{"compound": "orthorhombic iron nickel boride Fe3NiB2", "space_group": "#42", "system": "biaxially strained by +1% in the (001) plane", "method": "DFT-PBEsol", "magnetization M [μB/atom]": 0.96}
{"compound": "VSeTe", "system": "sheet, -1% biaxial strain in its plane", "method": "DFT-PBE", "magnetization M [μB/atom]": 0.33}
{"compound": "cubic copper rhodium oxide CuRh2O4", "space_group": "#227", "system": "at 6 GPa", "method": "DFT-PBEsol", "magnetization M [μB/atom]": 0.11}
{"compound": "tetragonal nickel copper nitride Ni2Cu2N", "space_group": "#123", "method": "DFT-r2SCAN", "magnetization M [μB/atom]": 0.14}